Simulation summary

DFT-r2SCAN gives the (100) surface of FeAlTiO5 (Cmc21) a specific surface energy of 1.06 J m⁻².